{"formula": "α-Al2O3", "sg": "R-3c", "case": "P on Al's site, charge +1, spin 1/2, about C3 symmetry", "xc": "HSE06", "remark": "this charge is never the stable one", "total net spin on aluminum atoms [electrons]": 0.02, "total net spin on oxygen atoms [electrons]": 0.51, "total net spin on phosphorus atoms [electrons]": 0.47}
{"formula": "wurtzite AlN", "sg": "P63mc", "case": "B_{Al}–V_{Al} complex, spin-3/2 center with charge 0 and roughly C1 symmetry", "xc": "r²SCAN on HSE06 geometries", "total net spin on aluminum atoms [electrons]": 0.01, "total net spin on boron atoms [electrons]": -0.01, "total net spin on nitrogen atoms [electrons]": 3.00}